compound & space group & method & remark & result & observed \\
\hline
CuMgO2 & P-6m2, #187 & DFT-LDA & - & density of electronic states g(E) within roughly 0.2 eV on either side of the Fermi level 0.428 states/eV per atom; average band velocity magnitude at E_F 3.091 10⁵ m/s & - \\
delta′-NbN & P63/mmc & GGA-PBEsol & - & density of electronic states g(E) within roughly 0.2 eV on either side of the Fermi level 0.202 states/eV per atom; average band velocity magnitude at E_F 4.733 10⁵ m/s; G_Hill 209.2 GPa; Young's modulus (Voigt–Reuss–Hill average) 521.3 GPa; elastic stiffness c11 615.2 GPa; elastic stiffness c12 230.1 GPa & NbN (phase not stated): shear modulus = 156 GPa (isotropic average); NbN (ε, hexagonal, P63/mmc): Young's modulus = 480 GPa \\
Cu2AgIn & F-43m, #216 & DFT-LDA & - & density of electronic states g(E) within roughly 0.2 eV on either side of the Fermi level 0.265 states/eV per atom; average band velocity magnitude at E_F 12.90 10⁵ m/s & - \\
β-BaZn2P2 & - & PW91 & doubtful & density of electronic states g(E) within roughly 0.2 eV on either side of the Fermi level 0.035 states/eV per atom & - \\